According to HSE06@PBE, hexagonal La2O3 (P-3m1) (-1% uniaxial strain along [11-20]) has a theoretical minimum direct band gap of 5.830 eV. As measured, La2O3 (C-form, Ia-3) has an optical gap of 5.6 eV (film, onset of strong absorption, UV absorption edge).